DFT results

Q: What does rSCAN give for orthorhombic NbScSi₂ (space group Amm2)?
A: The density of states within about 0.2 eV of the Fermi level is 0.650 states/eV per atom and the mean Fermi velocity is 3.556 10⁵ m/s.

Task: estimate the PBEsol result for rhombohedral AlScGeO (space group R3̄m).
Answer: density of states within about 0.2 eV of the Fermi level 0.126 states/eV per atom

Q: What does RPBE give for fcc Au?
A: The density of states within about 0.2 eV of the Fermi level is 0.290 states/eV per atom and the mean Fermi velocity is 13.59 10⁵ m/s.

Q: What does rev-vdW-DF2 give for PbCdS2 (space group P-6m2) (on the lattice of PbCdSe2) (remark: doubtful: a control may not isolate what it is meant to, or may not be quite as described)?
A: The density of states within about 0.2 eV of the Fermi level is 0.408 states/eV per atom.

Task: estimate the revPBE result for WNbO4 (space group Cmmm) (on the lattice of WTiO4).
Answer: density of states within about 0.2 eV of the Fermi level 0.539 states/eV per atom

When MnZn3 (α) is measured, the ordered moment is 2.5 μB (for Mn, neutron diffraction).
Task: estimate the PBE result for L12 MnZn3 (space group Pm-3m) (remark: not the ground state).
Answer: density of states within about 0.2 eV of the Fermi level 0.577 states/eV per atom, mean Fermi velocity 5.063 10⁵ m/s, spin polarisation near the Fermi level -30.75 % and largest spin moment on one atom 2.897 μB

As measured, unstrained CrTe (NiAs type, P63/mmc) has an ordered moment of 2.45 μB (for Cr).
Q: What does r2SCAN give for NiAs-type CrTe (space group P63/mmc) (+1% uniaxial strain along [11-20])?
A: The density of states within about 0.2 eV of the Fermi level is 0.363 states/eV per atom, the mean Fermi velocity is 4.158 10⁵ m/s, the spin polarisation near the Fermi level is 99.86 %, the largest spin moment on one atom is 3.852 μB, the energy relative to the unstrained cell is 0.309 meV/atom and the uniaxial stress, positive in tension is 0.439 GPa.

Task: estimate the PBEsol result for EuNb2O6 (space group P4/mmm) (remark: doubtful).
Answer: density of states within about 0.2 eV of the Fermi level 0.559 states/eV per atom and spin polarisation near the Fermi level 79.40 %

Q: What does PBEsol give for cubic CuZr₃ (space group Pm3̄m) (uniaxial strain ε = -1% along [111])?
A: The density of states within about 0.2 eV of the Fermi level is 1.201 states/eV per atom, the mean Fermi velocity is 3.023 10⁵ m/s, the energy relative to the unstrained cell is 0.505 meV/atom and the uniaxial stress, positive in tension is -0.851 GPa.

Task: estimate the PBE result for monoclinic Rh₃Fe₃AsP₂ (space group Pm).
Answer: density of states within about 0.2 eV of the Fermi level 0.689 states/eV per atom, spin polarisation near the Fermi level -76.37 % and largest spin moment on one atom 2.419 μB

Q: What does PBEsol give for hexagonal In₂Tl (space group P6/mmm) (remark: doubtful)?
A: The density of states within about 0.2 eV of the Fermi level is 0.509 states/eV per atom and the mean Fermi velocity is 9.836 10⁵ m/s.

Q: What does r2SCAN give for rhombohedral BiZn₂Br (space group R3̄m)?
A: The density of states within about 0.2 eV of the Fermi level is 0.273 states/eV per atom and the mean Fermi velocity is 8.470 10⁵ m/s.